Within r2SCAN + Boltzmann transport, Al-terminated CsCl-type NiAl(100) with one surface Al vacancy per cell (periodic surface cell of 131 Å²) (remark: this method missed its lab check on pure metals) is found to have a 1 − p, with p the Fuchs specularity parameter (0 for specular reflection) of 0.279, a (ρ − ρ_bulk)·d per surface of a thick film of 3.17 μΩ cm nm, a σ_d (diffuse scattering, per defect) of 33.6 Å² and an added resistivity × thickness versus the clean surface, scaled to one defect per nm² of 3.83 μΩ cm nm.
P on W's site at the 1/2⟨111⟩ 71° mixed dislocation in W in Im-3m (Burgers vector 1/2⟨111⟩, line along ⟨111⟩, glide plane (110), one defect per 8.2 Å of line) was studied in DFT (PBEsol), where its d_NN(P) in the bulk equals 2.71 Å and its q_Löwdin(P), bulk equals -0.11 e.
Tetrakis(dimethylamido)hafnium adsorbed on a full inhibitor layer of butylphosphonic acid (bound by BuPO3H2 + OH* → PC4H10O3* + H2O; 3.4 per nm²) on amorphous TiO2 with 4.1 OH per nm² (1.46 nm² cell) was studied in transition-state theory on optB88-vdW//r2SCAN+rVV10 (remark: not checked against measurements; one patch of a glass that a learned potential made; with estimated vibrations), where its Arrhenius parameter E_a of molecular desorption at 250 °C equals 1.21 eV, its log10 of the rate constant for non-dissociative desorption in s⁻¹ at 150 °C equals 4.6, its log10 of the rate constant for non-dissociative desorption in s⁻¹ at 250 °C equals 7.4 and its log10 of the rate constant for non-dissociative desorption in s⁻¹ at 350 °C equals 9.3.
Within CCSD(T)//ωB97X-D3(BJ), gaseous NbI (name: niobium monoiodide) (remark: not checked against measurements; a ground state's spin is unsure; probably a little low, as the bonds to iodine come out too short) is found to have an anion vertical electron detachment energy (VEDE) of 1.36 eV.